YHf$_{4}$Rh$_{5}$ (P4/mmm) was studied in r2SCAN, where its formation energy from the elements equals -0.91 eV per atom. CsNp$_{2}$F$_{8}$ (C2/m) was studied in r²SCAN+U, where its formation energy from the elements equals -3.90 eV per atom. PdAg$_{2}$Zn (P4/mmm) was studied in r2SCAN, where its formation energy from the elements equals -0.20 eV per atom. Within r2SCAN, Ba$_{4}$GdSbO$_{8}$ (Cmmm) is found to have a formation energy from the elements of -2.87 eV per atom. Within r2SCAN, MnFeSi$_{2}$ (P2$_{1}$) is found to have a formation energy from the elements of -0.29 eV per atom. Within r²SCAN+U, Ni3Ti2Te3O16 (Cm) is found to have a formation energy from the elements of -1.60 eV per atom. Within r2SCAN, La$_{2}$CuAlS$_{5}$ (Cmc2$_{1}$) is found to have a formation energy from the elements of -1.80 eV per atom. Ta$_{3}$NbW (C2/m) was studied in r2SCAN, where its formation energy from the elements equals -0.04 eV per atom. Within r2SCAN, CsMg2P3O10 (Pbcn) is found to have a formation energy from the elements of -2.68 eV per atom. AgCuI2 (Pmn21) was studied in r²SCAN+rVV10, where its formation energy from the elements equals -0.20 eV per atom. Within r2SCAN, BaGa2Si2O8 (C2/c) is found to have a formation energy from the elements of -2.78 eV per atom. Within r2SCAN, CaAuAl (P-62m) is found to have a formation energy from the elements of -0.70 eV per atom.